Simulation summary

orthorhombic BO6RbSi2 in #19 by r2SCAN meta-GGA -> energy above the convex hull 0.0 meV atom⁻¹, cohesive energy per atom 6.18 eV atom⁻¹, volumetric mass density 3.23 g/cc